Q: What does r2SCAN+U give for ScGa(PO4)2 (space group Pmc21)?
A: The V/N is 11.7 Å^3/atom.